Computed values

compound & space group & case & functional & remark & result \\
\hline
MoSi2-type Au2Al & I4/mmm & - & AM05 & - & DOS within ~0.4 eV of EF 0.231 states/eV per atom \\
Y2OS2 & P2_1/c & substitutional As impurity at the S site (As_S) (5-fold site), 1 out of 16 & DFT (r2SCAN) & - & total spin moment ms of the cell 1 Bohr magnetons; largest single-site spin moment (m_max) 0.471 Bohr magnetons \\
CuBSSe & I2_12_12_1 & - & SOGGA & - & enthalpy of formation -0.26 eV atom⁻¹ \\
MnFe5Co2 & Cmm2 & (010) surface, 3.9 Å film & DFT (PBEsol) & doubtful & mean nearest-neighbor separation 2.342 Å; slab thickness between the outermost nuclei 1.995 Å; minimum interatomic distance 2.136 Å \\
AuCu2Zn & I-4m2 & - & DFT (PBEsol) & - & B0 156 GPa \\
YGa5Al & P4/mmm & - & MS-PBEl & - & DOS within ~0.4 eV of EF 0.375 states/eV per atom \\
ordered GaTe0.5S2.5 & P1 & - & DFT (PBEsol) & - & electron band mass 0.60 m0 \\
ScTiCo2 & Fm-3m & (110)-oriented surface, 4.3 Å thick film & DFT (LDA) & - & magnetic moment per atom 0.00 μB/atom \\
Nb6MoSn & Pm-3 & substitutional Pb impurity at the Sn site (Pb_Sn), 1 out of 4 & DFT (r2SCAN) & - & unit-cell parameter a 5.258 Å; average nearest-neighbor distance at the 12-coordinate dopant site 2.984 Å; ΔV_atom/V_atom 0.375 % \\
Zr3Pd3GeSi2 & Imm2 & - & GLLB-SC & doubtful & electron band mass 0.57 m0 \\
TiW2NbO8 & Cmm2 & (010)-oriented surface, 3.4 Å thick film & DFT (LDA) & - & workfunction 5.22 eV \\
Ag3Te2 & P-42_1m & (001)-oriented surface, 10.2 Å thick film & DFT (r2SCAN) & - & mean nearest-neighbor separation 2.794 Å; slab thickness between the outermost nuclei 8.263 Å; minimum interatomic distance 2.749 Å \\
Sb3AsTe3 & C2/m & neutral Li interstitial defect (Li_i), 42-atom supercell & r2SCAN+D3(BJ) & - & DOS within ~0.4 eV of EF 0.344 states/eV per atom \\
Al2CS & I-42d & (110)-oriented surface, 5.3 Å thick film & hybrid DFT (HSE06) & - & theoretical band gap Eg 1.73 eV \\
Ti4N3 & I4/mmm & - & AM05 & - & enthalpy of formation -1.85 eV atom⁻¹ \\
SnSi2Ge3 & Cc & neutral Sn vacancy (V_Sn), 36-atom supercell, referenced to the pure elements & hybrid DFT (HSE06) & doubtful: it includes the strain energy of another functional's geometry & E_form 3.34 eV \\